Calculated properties

compound & space group & theory & result \\
\hline
L21 TaFe2Al & - & GGA-PBEsol & arithmetic mean of the Voigt and Reuss shear moduli 149.7 GPa; isotropic Young's modulus in the Voigt–Reuss–Hill (VRH) scheme 371.7 GPa; stiffness matrix element C11 439.6 GPa; stiffness matrix element C12 140.2 GPa; stiffness matrix element C44 149.6 GPa \\
monoclinic KTl2TaO4 & Cm & SevenNet-0 (machine-learned potential) & arithmetic mean of the Voigt and Reuss shear moduli 5.66 GPa; isotropic Young's modulus in the Voigt–Reuss–Hill (VRH) scheme 15.50 GPa; Hill-averaged Poisson ratio 0.371; polycrystalline longitudinal elastic wave velocity v_l 2.062 km/s; polycrystalline shear wave velocity 0.935 km/s; Debye temperature from elastic constants 111.6 K \\